CaPdCuGa [R3m], neutral Pd-on-Ca antisite, 32-atom cell by DFT-r2SCAN => mean outward NN displacement Δr around the defect -0.070 Å, maximum displacement of a host atom from its unrelaxed position 1.175 Å
AlGa4Sb5 [#119], (100) face, 8.7 Å film by HISS => calculated minimum direct band gap 1.379 eV; vs measured: Al0.2Ga0.8Sb (alloy, F-43m): band gap 0.94 eV (300 K, cast ingot, p-type 8.6e17 to 2.8e18 cm-3, optical)
TaRhCu2 [I-4m2], neutral Cu vacancy (site 2 of 2), 36-atom cell by DFT-HSE06 => DOS near E_F (about ±0.4 eV) 0.353 states/eV per atom
Mo2TiS5Se, two-dimensional structure by DFT-r2SCAN (remark: doubtful) => electron affinity 5.92 eV